Computed values

formula; symmetry; case; method; remark; result
copper dialuminide (CuAl2); I4/mcm, no. 140; sulfur trapped by the copper vacancy, 5 Al and 1 Cu around S, after a single Al atom has migrated from its regular site to one normally occupied by Cu; r²SCAN; rough, from a coarse k-mesh; relaxation volume ΔV_rel 13.9 Å³
diamond-cubic Ge; Fd-3m; interstitial Ca, in the lowest form on its migration path; HSE06; the same calculation in r2SCAN missed its lab check; "V_rel (q = +2, EF = VBM) 29.6 Å³; ΔV_rel (q = +2, EF = EC) 45.8 Å³"
zincite (zinc oxide); -; nickel-vacancy pair (Ni_Zn–V_Zn), at the lowest point of the migration energy curve; r²SCAN; "a rival form or path lies close; not checked against measurements"; "V_rel (q = -2, EF = VBM) -0.3 Å³; ΔV_rel (q = -2, EF = EC) -3.6 Å³"
w-aluminum nitride; -; chlorine replacing nitrogen (Cl_N), most favourable atomic arrangement for each defect charge; DD-r²SCAN; not checked against measurements; "relaxation volume in charge state 0 12.6 Å³; slope of the defect formation energy versus biaxial strain in the (001) plane (tensile positive) for charge state 0 -105 meV/%; strain derivative of the defect formation energy under uniaxial tension along [100], charge state 0 -37 meV/%"
tungsten (W); Im-3m, no. 229; vacancy-trapped chlorine, Cl in 9-fold W coordination; r²SCAN; rough, from a coarse k-mesh; relaxation volume ΔV_rel 0.4 Å³
monoclinic hafnium oxide; P21/c, no. 14; tin replacing hafnium (Sn_Hf), most favourable atomic arrangement for each defect charge; HSEsol; not checked against measurements; "V_rel (q = +1, EF = VBM) 0.1 Å³; ΔV_rel (q = +1, EF = EC) 1.9 Å³"
silicon-I; -; substitutional copper impurity (Cu_Si), most favourable atomic arrangement for each defect charge; HSE06; the spin is unsure; "V_rel (q = -1, EF = VBM) -3.9 Å³; ΔV_rel (q = -1, EF = EC) -1.0 Å³; minimum dE_f/dε over defect orientations for biaxial tensile strain in the (001) plane, q = -1, EF at the VBM -121 meV/%; max. slope of formation energy vs. (001) biaxial tensile strain across orientational variants of the defect, q = -1, EF = VBM 105 meV/%; strain sensitivity of the defect formation energy under [110] uniaxial tensile stress, signed minimum over orientations (q = -1, Fermi level at VBM) -56 meV/%; formation energy change per unit tensile strain under [110] uniaxial stress, highest value over orientations, q = -1, EF at the valence band maximum 49 meV/%"
zinc-blende ZnS; F-43m, no. 216; copper replacing zinc (Cu_Zn), most favourable atomic arrangement for each defect charge; DD-r²SCAN; not checked against measurements; "relaxation volume in charge state 0 -2.5 Å³; min. slope of formation energy vs. (001) biaxial tensile strain across orientational variants of the defect, charge 0 -36 meV/%; maximum dE_f/dε over defect orientations for biaxial tensile strain in the (001) plane, charge state 0 33 meV/%; lowest slope of formation energy vs. tensile strain among defect orientations, uniaxial stress along [110], charge 0 -18 meV/%; dE_f/dε for uniaxial stress ∥ [110] (ε > 0 in tension, q = 0, max. over orientations) 17 meV/%"
wurtzite GaN; P63mc; As on N's site, in its lowest form at each charge; DD-r²SCAN; not checked against measurements; "relaxation volume in charge state 0 17.0 Å³; slope of the defect formation energy versus biaxial strain in the (001) plane (tensile positive) for charge state 0 -326 meV/%; strain derivative of the defect formation energy under uniaxial tension along [100], charge state 0 -110 meV/%"
β-Ga2O3; C2/m; Zr on Ga's site, in its lowest form at each charge; r²SCAN; not checked against measurements; "V_rel (q = +1, EF = VBM) 8.3 Å³; ΔV_rel (q = +1, EF = EC) 15.5 Å³; dΔE_f/dε for (001) in-plane biaxial strain (positive in tension), q = +1, εF = 0 at the VBM -136 meV/%; strain derivative of the defect formation energy under uniaxial tension along [100], charge state +1, Fermi level at the VBM -20 meV/%"
θ-alumina; -; fluorine-hydrogen pair (F_O–H_i), most favourable atomic arrangement for each defect charge; DD-r²SCAN; not checked against measurements; "relaxation volume in charge state 0 5.7 Å³; slope of the defect formation energy versus biaxial strain in the (001) plane (tensile positive) for charge state 0 -65 meV/%; strain derivative of the defect formation energy under uniaxial tension along [100], charge state 0 -46 meV/%"
hcp ruthenium; -; interstitial fluorine (F_i), at the lowest point of the migration energy curve; PBEsol; this method missed its lab check; relaxation volume ΔV_rel 13.0 Å³
cobalt disilicide (CoSi2); Fm-3m, no. 225; iron replacing silicon (Fe_Si); r²SCAN; -; "ΔV_rel, 192-site supercell 1.1 Å³; minimum interatomic distance between the defect atom and Co 2.29 Å; net atomic charge of the Fe defect atom from Bader analysis 0.48 e; on-site magnetic moment of the Fe point defect, component along the net moment of the supercell 2.53 μ_B"
hexagonal lanthanum oxide; P-3m1, no. 164; silicon-vacancy pair (Si_La–V_La), most favourable atomic arrangement for each defect charge; DD-r²SCAN; not checked against measurements; "V_rel (q = -2, EF = VBM) -4.3 Å³; ΔV_rel (q = -2, EF = EC) -5.2 Å³; dΔE_f/dε for (001) in-plane biaxial strain (positive in tension), q = -2, εF = 0 at the VBM 210 meV/%; strain sensitivity of the defect formation energy under [100] uniaxial tensile stress, signed minimum over orientations (q = -2, Fermi level at VBM) 20 meV/%; formation energy change per unit tensile strain under [100] uniaxial stress, highest value over orientations, q = -2, EF at the valence band maximum 50 meV/%"
beta-Si3N4; P63/m; Si on N's site next to a vacancy of N, in its lowest form at each charge; DD-r²SCAN; not checked against measurements; "V_rel (q = +1, EF = VBM) 10.3 Å³; ΔV_rel (q = +1, EF = EC) 12.6 Å³"
hcp Co; P63/mmc; P on Co's site; PBEsol; the same calculation in RPBE missed its lab check; "relaxation volume ΔV_rel -1.4 Å³; slope of the defect formation energy versus biaxial strain in the (001) plane (tensile positive) 32 meV/%; formation energy change per unit tensile strain under [100] uniaxial stress 9 meV/%"
4H-silicon carbide; -; interstitial rhodium (Rh_i), most favourable atomic arrangement for each defect charge; DD-r²SCAN; "the spin is unsure; not checked against measurements"; "V_rel (q = +1, EF = VBM) 14.9 Å³; ΔV_rel (q = +1, EF = EC) 15.3 Å³; dΔE_f/dε for (001) in-plane biaxial strain (positive in tension), q = +1, εF = 0 at the VBM -473 meV/%; strain derivative of the defect formation energy under uniaxial tension along [100], charge state +1, Fermi level at the VBM -189 meV/%"
alpha-quartz silica; -; palladium replacing silicon (Pd_Si), most favourable atomic arrangement for each defect charge; DD-r²SCAN; not checked against measurements; "V_rel (q = -1, EF = VBM) 17.7 Å³; ΔV_rel (q = -1, EF = EC) -3.0 Å³"
rhodium (Rh); Fm-3m, no. 225; substitutional yttrium impurity (Y_Rh); r²SCAN; -; "ΔV_rel, 216-site supercell 10.0 Å³; minimum interatomic distance between the defect atom and Rh 2.76 Å; net atomic charge of the Y defect atom from Bader analysis 1.59 e"
gold (Au); Fm-3m, no. 225; hafnium replacing gold at the intrinsic stacking fault on the (111) plane; r²SCAN (VASP); -; relaxation volume Ω_rel in the bulk-like region distant from the fault 2.3 Å³
HZO (HfZrO4); Pc, no. 7; fluorine-hydrogen pair (F_O–H_i), ordered alloy, ground-state structure in each charge state; DD-r²SCAN; "the pair may not be bound; not checked against measurements"; "V_rel (q = +2, EF = VBM) 2.6 Å³; ΔV_rel (q = +2, EF = EC) 6.9 Å³; dΔE_f/dε for (001) in-plane biaxial strain (positive in tension), q = +2, εF = 0 at the VBM -50 meV/%; strain derivative of the defect formation energy under uniaxial tension along [100], charge state +2, Fermi level at the VBM -62 meV/%"
monoclinic ZrO2; P21/c; Mn on Zr's site, in its lowest form at each charge; r²SCAN; not checked against measurements; "V_rel (q = -1, EF = VBM) 0.0 Å³; ΔV_rel (q = -1, EF = EC) -0.1 Å³"
IGZO (InGaZnO4); P2/m, no. 10; interstitial bromine (Br_i), cation-ordered structure, lowest-energy configuration along the migration path; HSE06; "a rival form or path lies close; not checked against measurements"; "V_rel (q = +1, EF = VBM) 27.9 Å³; ΔV_rel (q = +1, EF = EC) 31.6 Å³"
Al4Ca intermetallic; I4/mmm, no. 139; interstitial aluminum (Al_i), non-split, open-site interstitial, lowest E_f of those found; r²SCAN; -; ΔV_rel, 125-site supercell 23.1 Å³